Simulation summary

crystal	symmetry	system	functional	remark	surface energy [J/m²]
Ti5TaOs4	R-3m	(01-12) surface	r²SCAN	-	2.82
wolframite-type ScTaO4	P2/c	(010) surface	r²SCAN	-	1.05
HfZr5N6	C2/m	(131) surface	r²SCAN	-	1.58
CON6	Pnma	(012) surface	r²SCAN+rVV10	-	0.14
cubic Os3Ta	Pm-3m	(2 1 1) face	r²SCAN	-	3.27
monoclinic Bi2TlF7	P2_1/c	(1 0 0) face	r²SCAN	perhaps lowered by a distortion	0.22
BaCaSi	Pnma	(101) surface	r²SCAN	-	0.58
hexagonal Rb2S2	P-62m	(11-20) face	r²SCAN	-	0.24